Calculated properties

Task: estimate the r²SCAN+rVV10 result for WF6 adsorbate on the (101) surface of α-cristobalite SiO2 bearing 2.4 Me3SiO– and 2.4 OH groups per nm² (non-dissociative adsorption, θ = 0.61 nm⁻²) (remark: not checked against measurements; one of several forms of this termination).
Answer: adsorption energy (negative if bound) -0.37 eV

Task: estimate the rev-vdW-DF2//r²SCAN+rVV10 result for BCl3 adsorbed on Si(111) with monolayer CH3 termination of the top Si atoms (non-dissociative adsorption, θ = 0.87 nm⁻²) (remark: not checked against measurements).
Answer: adsorption energy (negative if bound) -0.27 eV

Q: What does ωB97M-V//r²SCAN+rVV10 give for single O atom adsorbed on an a-Al2O3 slab bearing 7.2 OH per square nanometre (adsorbate density 0.90 nm^-2) (remark: not checked against measurements; one small patch, and a learned potential made the glass; the surface is metastable, as it has a lower form; at best metastable, as a reacted form is lower in r2SCAN+rVV10; a bond of the surface opens)?
A: The adsorption energy (negative if bound) is -1.75 eV and the adsorption energy (against half a free O2 molecule) is 0.93 eV.

Q: What does ωB97M-V//r²SCAN+rVV10 give for trifluoroacetylacetone (enol) adsorbed on fluorinated monoclinic HfO2(-111), with 18.3 F per nm² (non-dissociative adsorption, θ = 0.76 nm⁻²) (remark: not checked against measurements; the surface is metastable, as it has a lower form; a bond of the surface opens)?
A: The adsorption energy (negative if bound) is -1.35 eV.